DFT results

PBEsol run on trigonal TaHf3P4 (P3m1) finished: E_f = -1.21 eV/atom
SOGGA run on PtPb2 (Fm-3m) finished: E_f = -0.12 eV/atom
r2SCAN run on Li2CaOS (P4/mmm) finished: E_f = -2.14 eV/atom
PET-OMAD-S (machine-learned potential) run on Al5PAsSb3 (Imm2) finished: E_f = -0.23 eV/atom
PBEsol run on MnFe2Co3 (P4/mmm) finished: E_f = -0.01 eV/atom
r2SCAN run on orthorhombic TaScN2O (Fmm2) finished: E_f = -1.98 eV/atom
PBEsol+D3 run on KNaAg2Se2 (P-3m1) finished: E_f = -0.61 eV/atom
HSE06 run on orthorhombic PtNiGd2Cd2Ge4 (C222) finished: E_f = -0.54 eV/atom
SG4 run on orthorhombic CaSr3K2Rb2Sb4 (Fmm2) (remark: doubtful: it includes the strain energy of another functional's geometry) finished: E_f = -0.70 eV/atom
HSE06 run on orthorhombic Co2Ta (Cmmm) finished: E_f = 0.19 eV/atom
SOGGA11 run on PtCuAl2 (P-6m2) finished: E_f = -0.48 eV/atom
TPSS run on hexagonal Ni6TiP4 (P-6m2) (remark: doubtful: it includes the strain energy of another functional's geometry) finished: E_f = -0.59 eV/atom
PBEsol run on monoclinic BiHg3ClI2 (Pm) finished: E_f = -0.32 eV/atom
PBEsol run on Ba2SrHf3O9 (P-3m1) (remark: doubtful) finished: E_f = -3.41 eV/atom
HSE06 run on monoclinic NiZn5O6 (C2/m) finished: E_f = -1.42 eV/atom
LDA run on monoclinic Ga4InAlP4Sb2 (C2) (remark: doubtful: it includes the strain energy of another functional's geometry) finished: E_f = -0.23 eV/atom
r2SCAN run on trigonal Cd3STe2 (P-3m1) finished: E_f = -0.47 eV/atom
LAK run on hexagonal MoTa3N4 (P-6m2) finished: E_f = -1.01 eV/atom
PET-MAD-S 1.6+D3(BJ) (machine-learned potential) run on cubic TaAg3Se4 (P-43m) finished: E_f = -0.41 eV/atom
PBEsol run on monoclinic Rh10RuFe (C2/m) (remark: not the ground state) finished: E_f = 0.00 eV/atom
SCAN run on monoclinic In2AlSe2S2 (C2/m) (remark: doubtful: it includes the strain energy of another functional's geometry) finished: E_f = -0.68 eV/atom
PBEsol run on cubic dinickel phosphide (Ni2P) (Fm-3m) finished: E_f = -0.57 eV/atom [experiment: Ni2P (P-62m): formation enthalpy -44 kcal/mol (298 K)]
PET-OMat-S (machine-learned potential) run on TiIrAl5 (P4/mmm) finished: E_f = -0.55 eV/atom
r²SCAN+rVV10 run on cubic FeMn3 (Pm-3m) finished: E_f = 0.54 eV/atom